Simulation summary

Within r²SCAN, YZrNi2 [Amm2] is found to have a mean Y Bader volume of 15.3 Å3, a mean Zr Bader volume of 16.5 Å3 and a mean Ni Bader volume of 20.3 Å3.
Fe5ZnGa2 [I4/mmm] was studied in r²SCAN, where its μ_Zn equals -0.06 μ_B and its μ_Ga equals -0.14 μ_B.
Within r2SCAN+rVV10, LiReO2F4 [P-421m] is found to have a mass density of 5.29 g/cm3.
Within r²SCAN, MnSb2S4 [Pnma] is found to have an electron band mass of 0.47 m_e.